Computed values

binary-encounter-Bethe (BEB) theory on G0W0 levels//ωB97X-D3(BJ) predicts that gaseous Ta(tBu)Cl4 (name: (tert-butyl)tetrachlorotantalum) (remark: not checked against measurements) has a Maxwellian electron-impact ionization rate coefficient at Te = 2 eV of 5.5e-16 m³/s, a Maxwellian electron-impact ionization rate coefficient at Te = 3 eV of 5.4e-15 m³/s, a Maxwellian electron-impact ionization rate coefficient at Te = 5 eV of 3.9e-14 m³/s and a Maxwellian electron-impact ionization rate coefficient at Te = 10 eV of 2.1e-13 m³/s. binary-encounter-Bethe (BEB) theory on G0W0 levels//ωB97X-D3(BJ) gives gaseous InCl(NEt2) (name: chloro(diethylamido)indium) (remark: not checked against measurements) a Maxwellian electron-impact ionization rate coefficient at Te = 2 eV of 8.4e-16 m³/s, a Maxwellian electron-impact ionization rate coefficient at Te = 3 eV of 5.9e-15 m³/s, a Maxwellian electron-impact ionization rate coefficient at Te = 5 eV of 3.5e-14 m³/s and a Maxwellian electron-impact ionization rate coefficient at Te = 10 eV of 1.7e-13 m³/s. binary-encounter-Bethe (BEB) theory on G0W0 levels//ωB97X-D3(BJ) predicts that gaseous Si(OEt)4 (name: tetraethoxysilane (TEOS)) (remark: not checked against measurements) has a Maxwellian electron-impact ionization rate coefficient at Te = 2 eV of 4.7e-16 m³/s, a Maxwellian electron-impact ionization rate coefficient at Te = 3 eV of 4.7e-15 m³/s, a Maxwellian electron-impact ionization rate coefficient at Te = 5 eV of 3.6e-14 m³/s and a Maxwellian electron-impact ionization rate coefficient at Te = 10 eV of 2.1e-13 m³/s. binary-encounter-Bethe (BEB) theory on G0W0 levels//ωB97X-D3(BJ) predicts that gaseous SiOCl (name: chlorooxosilicon) (remark: not checked against measurements) has a Maxwellian electron-impact ionization rate coefficient at Te = 2 eV of 1.3e-16 m³/s, a Maxwellian electron-impact ionization rate coefficient at Te = 3 eV of 1.3e-15 m³/s, a Maxwellian electron-impact ionization rate coefficient at Te = 5 eV of 9.4e-15 m³/s and a Maxwellian electron-impact ionization rate coefficient at Te = 10 eV of 5.2e-14 m³/s. binary-encounter-Bethe (BEB) theory on G0W0 levels//ωB97X-D3(BJ) gives gaseous HfCp (name: (cyclopentadienyl)hafnium) (remark: not checked against measurements) a Maxwellian electron-impact ionization rate coefficient at Te = 2 eV of 3.9e-15 m³/s, a Maxwellian electron-impact ionization rate coefficient at Te = 3 eV of 1.6e-14 m³/s, a Maxwellian electron-impact ionization rate coefficient at Te = 5 eV of 5.6e-14 m³/s and a Maxwellian electron-impact ionization rate coefficient at Te = 10 eV of 1.9e-13 m³/s. binary-encounter-Bethe (BEB) theory on Hartree-Fock orbitals with an ωB97M-V threshold predicts that gaseous V(NH2)3 (name: triamidovanadium) (remark: not checked against measurements) has a Maxwellian electron-impact ionization rate coefficient at Te = 2 eV of 4.2e-16 m³/s. binary-encounter-Bethe (BEB) theory on G0W0 levels//ωB97X-D3(BJ) predicts that gaseous NiF2 (name: nickel difluoride) (remark: not checked against measurements) has a Maxwellian electron-impact ionization rate coefficient at Te = 2 eV of 2.5e-17 m³/s, a Maxwellian electron-impact ionization rate coefficient at Te = 3 eV of 3.6e-16 m³/s, a Maxwellian electron-impact ionization rate coefficient at Te = 5 eV of 3.6e-15 m³/s and a Maxwellian electron-impact ionization rate coefficient at Te = 10 eV of 2.5e-14 m³/s. binary-encounter-Bethe (BEB) theory on G0W0 levels//ωB97X-D3(BJ) predicts that gaseous HfHCl (name: chlorohydridohafnium) (remark: not checked against measurements; spin-contaminated) has a Maxwellian electron-impact ionization rate coefficient at Te = 2 eV of 9.9e-16 m³/s, a Maxwellian electron-impact ionization rate coefficient at Te = 3 eV of 5.2e-15 m³/s, a Maxwellian electron-impact ionization rate coefficient at Te = 5 eV of 2.4e-14 m³/s and a Maxwellian electron-impact ionization rate coefficient at Te = 10 eV of 9.3e-14 m³/s. binary-encounter-Bethe (BEB) theory on G0W0 levels//ωB97X-D3(BJ) gives gaseous Ti(SiMe3)Cl3 (name: trichloro(trimethylsilyl)titanium) (remark: not checked against measurements) a Maxwellian electron-impact ionization rate coefficient at Te = 2 eV of 5.8e-16 m³/s, a Maxwellian electron-impact ionization rate coefficient at Te = 3 eV of 5.2e-15 m³/s, a Maxwellian electron-impact ionization rate coefficient at Te = 5 eV of 3.6e-14 m³/s and a Maxwellian electron-impact ionization rate coefficient at Te = 10 eV of 1.9e-13 m³/s. binary-encounter-Bethe (BEB) theory on G0W0 levels//ωB97X-D3(BJ) gives gaseous SnCl2(NHMe2) (name: dichloro(dimethylamine)tin) (remark: not checked against measurements) a Maxwellian electron-impact ionization rate coefficient at Te = 2 eV of 6.9e-16 m³/s, a Maxwellian electron-impact ionization rate coefficient at Te = 3 eV of 5.2e-15 m³/s, a Maxwellian electron-impact ionization rate coefficient at Te = 5 eV of 3.2e-14 m³/s and a Maxwellian electron-impact ionization rate coefficient at Te = 10 eV of 1.5e-13 m³/s.